Calculated properties

PtNiZr2Ge2 in P-4m2, 4/4 superlattice | PBE | calculated band gap: 0.47 eV
WSSe, freestanding sheet, two monolayers in the same orientation, sulfur above tungsten | HSE06@PBE (remark: doubtful) | VBM depth below vacuum: 4.53 eV
Al4IrNiCo2 in P4/mmm, 1/1 superlattice | TPSS (remark: doubtful) | max. atomic spin moment ms: 0.650 μ_B
FeRuSiP in Pm, 1 + 1 superlattice | PBEsol | average volume per atom: 12.2 Å^3/atom
NbYBe2SiGe in P-3m1, 2/2 superlattice | optB88-vdW | electronic DOS in a window of about ±0.4 eV centered on the Fermi energy: 0.248 states/eV per atom
NbOS, freestanding sheet | PBE+D3(BJ) (remark: doubtful) | E_vac − EF: 5.98 eV
indium monosulfide (InS), freestanding sheet, two monolayers in the same orientation, sulfur above indium | HSE06@PBE | conduction band minimum below the vacuum level: 4.46 eV
LuSbPNF2 in Pmm2, 1/1 superlattice | PBE | density: 6.298 g/cc | ⟨dNN⟩: 2.180 angstrom | lattice parameter a: 3.749 angstrom | lattice constant b: 3.900 angstrom | cell parameter along the c axis: 6.848 angstrom | avg. distance from N to its 2 NNs: 2.161 angstrom
ordered BaZr0.5Ti0.5O3 in P4/mmm, 1/1 superlattice | r2SCAN (remark: doubtful) | electron effective mass: 0.75 m_0
ordered Ba0.5Sr0.5ZrO3 in P4/mmm | LAK (remark: doubtful: it includes the strain energy of another functional's geometry) | ΔEf: -3.63 eV per atom
SnHfBaSrO6 in P4/mmm, 2/2 superlattice | LDA | density: 7.589 g/cc | ⟨dNN⟩: 2.196 angstrom | lattice parameter a: 4.080 angstrom | cell parameter along the c axis: 16.25 angstrom | avg. distance from Hf to its 6 NNs: 2.040 angstrom | avg. distance from Sn to its 6 NNs: 2.034 angstrom
SnInAg2 in P2/c, 4/4 superlattice | PBEsol | avg. distance from In to its 12 NNs: 3.072 angstrom | avg. distance from Sn to its 12 NNs: 3.109 angstrom
ScSbTe3, freestanding sheet, double layer, interlayer rotation 180°, Te at the Sb top site | LDA | bilayer E_bind per unit area: 0.297 J m⁻²
InSbSeTe2, freestanding sheet, double layer, interlayer rotation 180°, Te at the Se top site | r2SCAN (remark: doubtful) | conduction band minimum below the vacuum level: 5.35 eV
Al2In4PNSb4 in P-4m2, 2/2 superlattice | PBEsol | ΔEf: 0.03 eV per atom
In2AlAs2Sb in P3m1 | PBEsol | lattice parameter a: 4.325 angstrom | cell parameter along the c axis: 10.55 angstrom | density: 5.133 g/cc | ⟨dNN⟩: 2.578 angstrom | avg. distance from Al to its 4 NNs: 2.603 angstrom